First-principles data

Formula & Space group & System & Functional & Remark & Result \\
\hline
pristine (100) surface of TiN & - & reaction [C5H7O2]* + Mo(NMe2)4 → NMe2* + [C5H7O2]Mo(NMe2)3* (Mo(NMe2)4 = tetrakis(dimethylamido)molybdenum) at a full inhibitor layer of acetylacetone (enol) (bound by Hacac → C5H7O2* + ½ H2; 3.4 per nm²), 1.78 nm² cell, gas at 10 Pa & transition-state theory on r2SCAN+rVV10 & not checked against measurements; a structure isn't fully relaxed; from a constrained structure, not a true saddle; its electronic state is in doubt; the final products' energy is unknown; with estimated vibrations & log10 of the net rate per site in s⁻¹, ignoring competing reactions (150 °C) -48.4; log10 of the net rate per site in s⁻¹, ignoring competing reactions (250 °C) -40.4; log10 of the net rate per site in s⁻¹, ignoring competing reactions (350 °C) -35.0 \\
cyclo[C(C(C)(CH₃))CCHC(CH₃)(O)CHCH]* + O* → cyclo[C(C(C)(CH₂))CCHC(CH₃)(O)CHCH]* + OH* on Ru(10-11) & - & - & harmonic transition-state theory on optB88-vdW//rev-vdW-DF2 & the same calculation in rev-vdW-DF2 missed its lab check on barriers & log10 of the forward rate constant in s⁻¹ (200 °C, per site at unit coverages) -1.4; log10 of the forward rate constant in s⁻¹ (300 °C, per site at unit coverages) 1.1; log10 of the forward rate constant in s⁻¹ (400 °C, per site at unit coverages) 2.8; log10 of the backward rate constant in s⁻¹ (300 °C, per site at unit coverages) 4.8 \\
a regular Al-O bond near the interface of amorphous Al2O3 on amorphous In3GaZn2O8 & - & 0.0 Å into the amorphous Al2O3 from interface 1, total charge 0, reaction: among the atoms of Al-O + H2, a step that breaks In-O, In-O, Zn-O, O-Al, O-Al, Al-O and H-H and forms Ga-H, Ga-O, In-H, Zn-O, Zn-O, O-Al, O-H and Al-O & r2SCAN + transition-state theory with a kT/h prefactor & one path at one site in one model; a more direct path may be much lower; may include a change elsewhere in the stack; not checked against measurements & log10 of the zero-point-corrected forward rate per second (at 125 °C) -20.4; log10 of the zero-point-corrected forward rate per second (at 400 °C) -6.6; log10 of the zero-point-corrected reverse rate per second (at 125 °C) -14.8; log10 of the zero-point-corrected reverse rate per second (at 400 °C) -3.2 \\
CCHCHC(ads) on the mixed Mo–Si termination of tetragonal MoSi₂(110) & - & - & rev-vdW-DF2 & this method missed its lab check & formation energy (against CH4(g) and H2(g)) 4.08 eV \\
gaseous MoF & - & name: molybdenum monofluoride & ωB97X-D3(BJ) & - & zero-point energy 0.039 eV; harmonic wavenumber 623 cm-1 \\
bare Mo(110) & - & ordered monolayer of the alkyne C20H38 (R-C≡CH → RCC* + ½ H2, R = octadecyl), 4.77 molecules per nm², 1 per cell & BEEF-vdW on rev-vdW-DF2 geometries & this kind of calculation missed its lab check; such changes were mostly too negative & change in work function on coating -0.70 eV \\
amorphous HfO₂ with 6.7 F/nm² & - & reaction Hf* + 4 F* + 2 CH3OH(g) → Hf vacancy + HfF2(OCH3)2(g) + 2 HF(g) at a top Hf atom (originally bonded to 5 F and 1 O), 1.19 nm² cell & HSE06-D3(BJ)//r2SCAN+rVV10 & r2SCAN+rVV10 missed its lab check on which materials etch; one patch of a glass that a learned potential made; the surface is metastable, as it has a lower form & overall reaction energy per atom removed 4.69 eV \\
bare Pd(111) & - & etch step XeF2(g) → F (on 3 Pd) + XeF (on 1 Pd) (XeF2 breaking its Xe-F bond), 1.05 nm² cell & r2SCAN+rVV10 & r2SCAN+rVV10's magnetism here may be an artefact & zero-point correction to the reaction energy (from the separated reactants to the product) -0.01 eV \\
Al₃AuLa & #107 & r2SCAN structure & r2SCAN + SOC & - & product ρλ of resistivity and mean free path (constant mean free path, along a) 22.9 ×10⁻¹⁶ Ω m²; product ρλ of resistivity and mean free path (constant mean free path, along c) 23.6 ×10⁻¹⁶ Ω m²; product ρλ of resistivity and mean free path (constant mean free path, from the conductivity's mean over directions) 23.1 ×10⁻¹⁶ Ω m² \\
β-gallium oxide & - & iron at the gallium position (Fe_Ga), octahedral Ga site, charge +2, 3 unpaired electrons, no free-carrier scattering, 1e20 defects/cm³, averaged over directions & HSE06 (partly with r2SCAN force constants) + T-matrix and Boltzmann transport & the same calculation in r2SCAN missed its lab check on dopants that give free carriers; the defect's scattering is probably a little low; leaves out scattering by the defect's spin or reorientation; the change in the bonds probably reaches beyond the atoms calculated & lattice thermal conductivity at 300 K (free paths limited by boundaries to 20 nm) 5.08 W/(m K); lattice thermal conductivity at 300 K (free paths limited by boundaries to 100 nm) 7.96 W/(m K); lattice thermal conductivity at 300 K (free paths limited by boundaries to 1000 nm) 11.9 W/(m K) \\
α-cristobalite SiO₂(101) surface with 4.9 single silanol groups per nm² & - & Hf atom (bonded to 4 I, and to O of the surface) of intact adsorbed HfI4, coverage 0.61 per nm² & PBEsol ΔSCF on r2SCAN+rVV10 geometries & its lab check passed, but had no case like this; its calibration, in a metal, may not carry over; less sure for a transition metal in a compound & core-level Hf 4f7/2 binding energy (from the vacuum level of the adsorbate-free surface, calibrated to one measured line) 22.35 eV \\
C-type dysprosia & - & Si atom occupying a Dy lattice site, on the 24d site with 6 O neighbours at a mean 2.28 Å, with the pure elements as reservoirs & r2SCAN with HSE06 band edges & the guest's 4f shell is frozen; not checked against measurements & formation energy with Fermi level in mid gap 3.02 eV; most stable charge with Fermi level in mid gap 1 e \\
InGaZnO₄ in the amorphous phase & - & In atom (neighbours O at 2.04, 2.17, 2.18, 2.25, 2.32 and 2.56 Å; nearest metal Zn at 3.12 Å; 5.46 Å from the defect) at an O vacancy (charge +1; the missing O was bonded to 1 Ga and 2 Zn; nearest metals Ga at 1.7 Å, Zn at 2.1 Å, Zn at 2.4 Å, Ga at 3.2 Å and Ga at 3.4 Å) & r²SCAN & a learned potential made the glass; it may ionize in a larger cell; this form is never the stable one in HSE06 & net s spin on the atom (in its PAW sphere) 0.003 electrons; net p spin on the atom (in its PAW sphere) 0.001 electrons; net d spin on the atom (in its PAW sphere) 0.000 electrons \\
IrSi (iridium monosilicide) & #62 & native silicon interstitial (Siᵢ), in an open site, not as a dumbbell, lowest such form found & r²SCAN & the perfect crystal would probably distort at 0 K; the crystal distorts easily, so it may depend on the cell & relaxation volume (96-site supercell) 13.9 Å³; Bader charge of the interstitial Si atom 1.36 e \\
amorphous indium gallium zinc oxide with an atomic ratio of In:Ga:Zn = 2:1:1 & - & O atom (bonded to 2 In, 1 Ga and 1 Zn at 1.87 to 2.59 Å), defect-free, quenched sample 7 & r²SCAN & such values missed their lab check; a learned potential made the glass & quadrupole coupling C_Q of ¹⁷O -2.84 MHz; field-gradient asymmetry η 0.11 \\
a single Cu adatom on Cu(111) with Al in a quarter of its top layer & - & - & transition-state theory on r2SCAN+rVV10 & not checked against measurements; the added element's arrangement is assumed & rate per path of hopping in the easiest direction (25 °C) 1.1e+09 s⁻¹; rate per path of hopping in the easiest direction (100 °C) 5e+09 s⁻¹; rate per path of hopping in the easiest direction (250 °C) 2.8e+10 s⁻¹; rate per path of hopping in the easiest direction (400 °C) 7.1e+10 s⁻¹ \\
F⁻-induced Si–O bond scission in the SiO₂ model cluster Si(OH)₃-OSi(OH)₃ in water & - & 3 further explicit waters, etchant at 1 mol/L, associative path & r2SCAN-D4/SMD//B3LYP-D4 & this method missed its lab check; the change with temperature is unreliable & log10 of the Eyring rate per bond in s⁻¹ (80 °C, 1 mol/L of etchant) 4.2 \\
gas-phase reaction [GaH2(OiPr)]2 → 2 GaH2(OiPr) & - & - & r2SCAN-D4//PBE0-D3(BJ) & not checked against measurements & dissociation enthalpy at 298 K 195.0 kJ/mol \\
wurtzite zinc oxide & - & carbon at the oxygen position (C_O), charge -1, spin 1/2, about C1 symmetry, nucleus: O with 4 Zn at 1.96 to 2.04 Å, 3.19 Å from the atom with the most spin & PBEsol on HSE06 geometries & - & isotropic ¹⁷O hyperfine coupling a -23.2 MHz; axial ¹⁷O hyperfine coupling b (A∥ = a + 2b) -6.82 MHz; quadrupole coupling eQVzz/h of ¹⁷O -0.21 MHz; net spin on the atom (in its Voronoi cell) 0.044 electrons \\
YAG garnet & - & magnesium at the yttrium position (Mg_Y) & r2SCAN with HSE06 band edges + a polaron self-interaction correction & a charge may not be stable; such peaks were too low in GaN; this method missed its lab check on levels & emission peak if radiative (electron capture at charge 0) 3.27 eV \\
hybrid organosilica glass (SiCOH) with CH₂ substituted for one in four bridging oxygens (simulation cell Si₃₂C₁₆O₄₈H₃₂) & - & reaction Si-O + H2 → Si-H + H-O of one molecule with one Si-O bond, at one 1.63 Å bond picked as typical, with the attacked Si bonded to 4 O, and the leaving O to 2 Si at an angle of 128° to the bond & rev-vdW-DF2 on r2SCAN+rVV10 geometries & barely checked against measurements; the glass is a bond-switching model; probably about 0.2 eV too low, to judge by coupled cluster on molecules & transition-state energy (relative to the free gas and the empty glass) 2.56 eV; activation barrier (from the molecule's lowest state beside the bond) 2.68 eV \\
organosilicate glass (SiCOH) with two methyl groups to three Si (modelled as Si27C18O45H54) & - & reaction Si-O + HF → Si-F + H-O of one molecule with one Si-O bond, at one 1.63 Å bond picked as typical, with the attacked Si bonded to 3 O and 1 C, and the leaving O to 2 Si at an angle of 145° to the bond & r2SCAN on r2SCAN+rVV10 geometries & barely checked against measurements; the glass is a bond-switching model; probably about 0.2 eV too low, to judge by coupled cluster on molecules & transition-state energy (relative to the free gas and the empty glass) 1.04 eV; activation barrier (from the molecule's lowest state beside the bond) 1.33 eV \\
isolated neutral P–K atom pair & - & lowest electronic state found, relative to the separate atoms & scalar-relativistic LDA & not checked against measurements & interaction energy (1 Å apart) 80.01 eV; interaction energy (1.1 Å apart) 50.89 eV; interaction energy (1.2 Å apart) 32.37 eV; interaction energy (1.3 Å apart) 20.70 eV; interaction energy (1.4 Å apart) 13.34 eV; interaction energy (1.5 Å apart) 8.655 eV \\
electron-induced dipolar dissociation of gaseous HfCl₃I into I⁻ and HfCl₃⁺ & - & - & B2GP-PLYP-D3(BJ)//ωB97X-D3(BJ) & not checked against measurements & thermochemical threshold energy at 0 K 8.68 eV \\